First-principles data

| Compound | Case | Functional | Remark | O 1s chemical shift in binding energy, referenced to the average of all O sites in the defect-free film [eV] |
|---|---|---|---|---|
| InGaZnO4 (amorphous, quench rate = 3 K/ps) | O atom (neighbours Ga at 1.81 Å (which has 4 O), In at 2.13 Å (6 O), In at 2.20 Å (5 O), In at 2.63 Å (5 O); 2.5 Å from the defect) at an O vacancy (charge 0; the missing O was bonded to 2 In and 1 Ga; nearest metals Ga at 1.5 Å, In at 1.8 Å, In at 2.4 Å, Zn at 3.2 Å and Zn at 3.2 Å) | HSE06 ΔSCF on r2SCAN geometries | not checked against measurements; a learned potential made the glass | 0.14 |